Simulation summary

rVV10 predicts that orthorhombic ordered GeSe0.5S0.5 [Pmc2_1] has a highest phonon frequency at q = 0 for the cell used in the calculation of 282.1 1/cm and a ΔE_mix vs. Pnma GeSe and Pnma GeS of 6.856 meV per atom.

HISS predicts that tetragonal B2AsN [P-4m2] (+1.5% isotropic strain within the (001) plane) has a computed electronic band gap of 1.26 eV.

TM gives K3LuBr6 [C2/m] a volume of 35.4 Å³ per atom.

r²SCAN+SOC predicts that CaAl2Ga4 [I4/mmm] has an E_form of -0.15 eV per atom.